Calculated properties

| compound | symmetry | system | method | remark | result |
|---|---|---|---|---|---|
| Al | Fm-3m | P substituting for Al at the unstable stacking fault for 1/6[11-2] slip on (111) | DFT (r2SCAN) | - | nearest-neighbor distance of P on the site nearest the fault plane 2.615 Å; nearest-neighbor distance of P far from the fault 2.769 Å; V_rel (far from the fault) -1.9 Å³ |
| Ti | P63/mmc | P substituting for Ti at the unstable stacking fault for 1/3[-12-10] slip on (10-10) | DFT (r2SCAN) | this method probably overstates the magnetism | nearest-neighbor distance of P on the site nearest the fault plane 2.553 Å; nearest-neighbor distance of P far from the fault 2.77 Å |
| W | Im-3m | substitutional P (W site) at the mixed-character 1/2⟨111⟩ dislocation with 71° between line and Burgers vector, Burgers vector 1/2⟨111⟩, line along ⟨111⟩, glide plane (110), one defect per 8.2 Å of line | DFT (PBEsol) | - | nearest-neighbor distance of P in the bulk 2.71 Å; Lowdin charge of P, bulk -0.11 e |
| Ru | P63/mmc | P replacing Ru at the 1/3⟨11-20⟩(0001) edge dislocation, Burgers vector 1/3⟨11-20⟩, line along ⟨1-100⟩, glide plane (0001), one defect per 9.3 Å of line | DFT (PBEsol) | - | shortest bond length of P at the dislocation core 2.27 Å; Löwdin charge on P at the dislocation core -0.03 e; distance of the lowest-energy site from the dislocation core centre 2.0 Å; percentage excess in Voronoi volume at its preferred site in the pristine core 8.9 % |